DFT results

Within ωB97M-V/SMD//B3LYP-D4, the aqueous acid-hydrolysis intermediate for In-P bond cleavage in the InP cluster model In(OH)2(H2O)-PH2 with H3O⁺ (6 further explicit waters, etchant at 1 mol/L, hydrolysis; at this point: with the bond whole and no new group other than water on the metal) is found to have a Wiberg bond index (WBI) for the In-P bond to the departing group of 0.48, a partial charge on the central In from IAO population analysis of 1.47 e and a q_IAO(leaving P) of 0.21 e.